* glassy Ge18As41Te41 (at.%): r2SCAN+rVV10 (remark: a learned potential made the glass) density 5.196 g cm⁻³, E 23.9 GPa, average atomic coordination 2.79, mean bond length ⟨d⟩ 2.584 Å, formation energy 0.0880 eV per atom
* amorphous Hf50Si24Ba15Ti11 oxide: r2SCAN+rVV10 (remark: a learned potential made the glass) density 6.323 g cm⁻³, E 92.8 GPa, mean cationic coordination number ⟨CN⟩ 5.77, mean bond length ⟨d⟩ 2.146 Å, formation energy -3.45 eV per atom
* melt-quenched amorphous Co82B18 (at.%): r2SCAN meta-GGA (remark: a learned potential made the glass) density 8.416 g cm⁻³, average atomic coordination 12.3, mean bond length ⟨d⟩ 2.413 Å, formation energy 0.0540 eV per atom
* glassy Ge42As15Sb12Se31 (at.%): r2SCAN+rVV10 (remark: a learned potential made the glass) density 5.055 g cm⁻³, E 37.9 GPa, average atomic coordination 3.15, mean bond length ⟨d⟩ 2.518 Å, formation energy -0.0234 eV per atom
* amorphous Zr60La18Nb13Ta9 oxide: r2SCAN+rVV10 (remark: a learned potential made the glass) density 5.820 g cm⁻³, E 114 GPa, mean cationic coordination number ⟨CN⟩ 6.55, mean bond length ⟨d⟩ 2.185 Å, formation energy -3.52 eV per atom
* glassy As24Te76 (at.%): a learned potential density 5.637 g cm⁻³, number density n 29.53 atoms/nm³, average coordination number Z 2.557
* amorphous Hf75Si25 oxide: r2SCAN+rVV10 (remark: a learned potential made the glass) density 7.561 g cm⁻³, E 131 GPa, mean cationic coordination number ⟨CN⟩ 5.71, mean bond length ⟨d⟩ 2.017 Å, formation energy -3.52 eV per atom
* amorphous As46Se54: r2SCAN+rVV10 (remark: a learned potential made the glass) density 4.427 g cm⁻³, E 16.7 GPa, average atomic coordination 2.46, mean bond length ⟨d⟩ 2.435 Å, formation energy -0.0272 eV per atom